elemental silicon-I, Pt substitutional adjacent to a Se substitutional (Pt_Si–Se_Si), charge +2, atom: Se with 3 Si at 2.44 to 2.46 Å and 1 Pt at 2.52 Å, part of the defect by r2SCAN ΔSCF (remark: such values missed their lab check, which had only other elements; one k-point can split like atoms by about 0.3 eV; less sure, as charge may have moved towards the hole) => core-level Se 3d binding-energy shift (relative to Se on Si's site at charge 0) 0.96 eV, final-state (screening) part of the Se 3d shift (relative to Se on Si's site at charge 0) 0.18 eV
zinc-blende indium monophosphide, C dopant on a P site adjacent to a Se dopant on a P site (C_P–Se_P), charge 0, atom: Se with 4 In at 2.71 to 2.80 Å, part of the defect by r2SCAN ΔSCF (remark: such values missed their lab check, which had only other elements; one k-point can split like atoms by about 0.3 eV) => core-level Se 3d binding-energy shift (relative to Se on P's site at charge +1) -0.32 eV, initial-state part of the Se 3d shift (relative to Se on P's site at charge +1) -0.31 eV, final-state (screening) part of the Se 3d shift (relative to Se on P's site at charge +1) -0.01 eV